Simulation summary

compound, symmetry, system, functional, remark, result, measured
RuNi, P4/mmm, "(101)-oriented surface, 8.5 Å slab", SevenNet-l3i5 (machine-learned potential), -, surface energy γ 1.87 J m⁻², -
MgCd2In2SiO8, Cm, -, SevenNet-0 (machine-learned potential), -, volume 13.2 Å³ per atom, -
ReMoSe₄, Cm, "sheet, 2L", PBE+D3(BJ), -, cleavage energy Ecl 0.60 J m⁻², -
CuAu₃, Cmmm, "platinum substitutional on copper, 25% Pt substitution", PBEsol, -, D(E) averaged from about 0.4 eV below to about 0.4 eV above EF 0.305 states/eV per atom, -
SiO₂, -, "(100) film, t ≈ 8 Å, outermost O atoms replaced with Se", PBEsol, doubtful, WF 3.70 eV, -
ordered ZnSe₀.₅Te₀.₅, P3m1, "(112̄0)-oriented surface, 4.1 Å slab", HSE06@PBE, -, calculated band gap Eg 3.61 eV, "bulk ZnSe0.5Te0.5 (alloy, F-43m): band gap 2.3 eV"
AgThPO, -, "(100) film, thickness ≈ 8 Å, indices referred to the ordered cell, Hf substituted for the outermost Th", LDA, -, ionization potential (IP) 4.25 eV, -
GeSb2Se4, R3m, "sheet, 1 layer", HSE06, doubtful, conduction band minimum below the vacuum level 4.69 eV, -
chalcopyrite InLiTe₂, -, "tin substitutional on indium, substituted fraction x = 1/8", PBE, doubtful, net magnetic moment of the simulation cell (spin only) 0.076 Bohr magnetons; maximum spin magnetic moment on a single atom 0.013 Bohr magnetons, -
TaTiC₂, R3̄m, "manganese substitutional on titanium, substituted fraction x = 1/7", PBEsol, -, substitutional energy 3.16 eV, -
ordered KTa₀.₅Nb₀.₅O₃, P4/mmm, -, PBEsol, -, "C44 97.11 GPa; Poisson's ratio (Voigt–Reuss–Hill average) 0.239; longitudinal sound speed in the polycrystalline material 7.867 km/s; speed of sound (shear waves, polycrystal) 4.606 km/s; Debye temperature from elastic constants 652.0 K", -
WMoSe4, P-6m2, "neutral Mo vacancy, 24-atom cell, from the pure elements", SCAN, doubtful: it includes the strain energy of another functional's geometry, formation enthalpy 5.46 eV, -